Simulation summary

compound	symmetry	method	remark	highest Γ-point phonon frequency [1/cm]
monoclinic Os2P2NCl	No. 7	PET-OMAD-S (machine-learned potential)	without LO-TO splitting	555
ScAlO3	R3c	LDA	without LO-TO splitting	719
Zr2N2ClBr	R3m	LDA	without LO-TO splitting	620
monoclinic BiSb3SeTe5	No. 8	PET-OMat-S (machine-learned potential)	without LO-TO splitting	163
rhombohedral BiSbSTe2	No. 160	PBE+D3(BJ)	without LO-TO splitting	205
tetragonal TiIrO4	No. 119	SevenNet-l3i5 (machine-learned potential)	without LO-TO splitting	618
NiIn4	Ccce	PET-OMat-S (machine-learned potential)	without LO-TO splitting	180
FeCoNi2	P4mm	PBEsol	without LO-TO splitting	287
orthorhombic VPtNi	No. 44	MACE-MPA-0 (machine-learned potential)	without LO-TO splitting	220
monoclinic Pd2Au3Ag	No. 12	EAM (force field)	without LO-TO splitting	167
monoclinic Ru2GeSi	No. 4	PBE	without LO-TO splitting	419
monoclinic Bi2InSbTe6	No. 6	MACE-MPA-0+D3(BJ) (machine-learned potential)	without LO-TO splitting	158
tetragonal LaSbOSe2	No. 129	PBE	without LO-TO splitting	444
orthorhombic CoPtSi2	No. 26	PBEsol	without LO-TO splitting	439
tetragonal Al3PAs2	No. 119	SevenNet-0 (machine-learned potential)	without LO-TO splitting	393
In4AlP4Sb	Cm	PBE	without LO-TO splitting	399